Simulation summary

Mn migration along the fcc Cu Σ11 (113)[1-10] symmetric tilt GB; RPBE (remark: the same calculation in r2SCAN missed its lab check); substitutional manganese energy relative to the most stable manganese state there: 0.00 eV; energy of the Mn_Cu–V_Cu pair relative to the most stable Mn state there: 0.74 eV